RbCu$_{2}$Cl$_{2}$I (P2$_{1}$/m, monoclinic) by r2SCAN (remark: doubtful) => reciprocal of the direction-averaged inverse hole effective mass 2.981 m0